Nb5B6 (Cmmm) (with the a axis shorter than b) was studied in PBEsol + Boltzmann transport (remark: the same calculation in r2SCAN missed its lab check), where its phonon-limited electrical resistivity along a at 373 K equals 13.7 micro-ohm cm, its phonon-limited electrical resistivity along b at 373 K equals 15.4 micro-ohm cm, its ρph along the c axis at 373 K equals 17.3 micro-ohm cm and its directionally averaged electron-phonon resistivity at 373 K equals 15.3 micro-ohm cm.